Compound  Symmetry  Theory  Energy of formation [eV per atom]
B₆NP₅  Pmm2  DFT-r2SCAN  -0.4
Pd₂Si₃  P6₃/mmc  DFT-r2SCAN  -0.3